Computed values

CsKC2 in Pnma, (010) surface, 14.6 Å film by PBEsol -> calculated lowest direct bandgap 2.573 eV
CaMg2S3 in P-3m1, (10-10) surface, 9.8 Å film by PBEsol+D3 -> calculated E_gap 0.95 eV
Y3Sc2In3N8 in C2/m by vdW-DF-C09 -> calculated widest band gap in the vicinity of the Fermi level 1.238 eV, calculated energy of the lowest unoccupied state relative to the highest occupied state 1.238 eV
A15 niobium-tin in Pm-3n, Co-for-Sn substitution (Co_Sn), 1 in 8 by r2SCAN -> energy of substitution 1.52 eV
RhAu4, (101) film, about 10 Å thick ({531} on the underlying cubic axes), with Pt for the outermost Au by HISS+SOC (remark: doubtful) -> mean density of states in a window of roughly ±0.2 eV centred on EF 0.344 states/eV per atom
La2AuZnSi2 in P-6m2, (11-20) surface, 8.5 Å film by r²SCAN+SOC -> surface energy σ 1.30 J m-2
In7GaAl2P6As4 in C2 by HSE06 -> formation enthalpy -0.40 eV per atom
tetragonal hafnium oxide, vanadium-for-Hf substitution, 6.25% V by HSE06 -> a-axis length 3.571 angstrom, cell length c 5.228 angstrom, ⟨dNN⟩ (dopant site, 4-fold coordination) 1.813 angstrom, relative change in mean atomic volume 0.538 %
HfNb2TiO8 in Pm, Se substituting for O (site 4 of 8), 1 in 16 by LDA (remark: doubtful: it includes the strain energy of another functional's geometry) -> energy of substitution 3.96 eV
CrMn2Co in P4/mmm, (110) surface, 8.1 Å film by r2SCAN (remark: doubtful) -> vacuum work function 4.74 eV
Ti2MoFe in P4/mmm, (110) surface, 4.3 Å film by r2SCAN -> surface energy σ 2.44 J m-2
Ba4Ag3Cu in Pmm2, neutral Ba vacancy (next to 3 Ag and 4 Cu), 32-atom cell, from the pure elements by vdW-DF2 (remark: doubtful: it includes the strain energy of another functional's geometry) -> ΔEf 1.16 eV
Sr2Pt3Sn in R-3m, Na substituting for Sr, 1 in 8 by r2SCAN -> a-axis length 5.783 angstrom, cell length c 13.14 angstrom, ⟨dNN⟩ (dopant site, 16-fold coordination) 3.325 angstrom, relative change in mean atomic volume -1.264 %
Mg2Au3Bi in P4/mmm, (110) surface, 9.4 Å film by r²SCAN+SOC -> vacuum work function 4.13 eV
PdNb2S6 in C2/m by r²SCAN+rVV10 -> a-axis length 11.89 angstrom, unit-cell edge length b 3.278 angstrom, cell length c 9.973 angstrom
ZrTiV4Ge4 in P4/m by PET-OMat-S (machine-learned potential) -> B0 146 GPa